- monoclinic BiSb3 (No. 10): r2SCAN energy of formation 0.0 eV per atom